crystal, symmetry, functional, remark, magnetic moment [μ_B/atom]
ZrAg2Se3, P31m, r²SCAN, -, 0.00
NbAlLa2O6, P-1, r²SCAN, -, 0.00
NaPF6, P-31c, r²SCAN, -, 0.00
monoclinic lanthanum tantalate, P21/c, r²SCAN, -, 0.00
CrB2O4, I-4, r2SCAN+U, the magnetic order is undecided, 0.57
SnBr2 (tin(II) bromide), Fm-3m, vdW-DF-cx, -, 0.00
Rb7Mn8F23, Amm2, PBE0, -, 0.00
Ti3B2, P4/mbm, r²SCAN, -, 0.00
KNi2Te2, I4/mmm, r2SCAN+rVV10, the magnetic order is undecided, 0.00
CsBrO3, R3m, r2SCAN0, -, 0.00
ordered Li2Zr0.5Ti0.5N2, P2, HSE06, -, 0.00
CuAsSe, Pnma, r2SCAN+rVV10, -, 0.00